Calculated properties

Formula; System; Method; Remark; Result
amorphous In-Ga mixed oxide with a molar In-to-Ga ratio of 1:5; "hydroxyl's H at interstitial H (charge -1; with two electrons trapped on metals)"; HSE06 on r²SCAN geometries; "such values missed their lab check, which had only other elements; a learned potential made the glass; some sites may ionize in a larger cell; some sites aren't minima in HSE06; most sites include a lasting rearrangement of the glass; most sites are probably less stable than at charge +1"; "²H quadrupole coupling e²qQ/h (C_Q), average magnitude over the 12 sites with the H-bearing O bonded to 1 In and 1 Ga 0.246 MHz; ²H quadrupole coupling e²qQ/h (C_Q), average magnitude over the 3 sites with the H-bearing O bonded to 1 In and 2 Ga 0.284 MHz"
amorphous In-Zn mixed oxide with a molar In-to-Zn ratio of 1:5; H on metal at an O vacancy holding two H (charge 0); r2SCAN; "such values missed their lab check, which had only other elements; a learned potential made the glass"; "absolute ²H quadrupole coupling constant C_Q, averaged over 12 sites 0.060 MHz; unsigned quadrupolar coupling C_Q of the ²H nucleus, lowest value among 12 sites 0.041 MHz; largest absolute ²H quadrupole coupling constant C_Q among 12 sites 0.090 MHz; 1σ spread in the magnitude of C_Q(²H) across 12 sites 0.015 MHz; mean magnitude of the nuclear quadrupole coupling constant C_Q of ²H over the 4 sites bonded to 1 In and 1 Zn 0.059 MHz; mean absolute value of C_Q(H-2) over the 4 sites bonded to 2 Zn 0.060 MHz"